When interstitial F at the Σ3 (111)[1-10] symmetric tilt grain boundary in CsCl-type IrAl (one solute atom per 0.62 nm²) is calculated with RPBE (remark: not checked against measurements), the E_seg at the most stable site, relative to a bulk IrAl interstitial site (negative = bound) is -3.50 eV.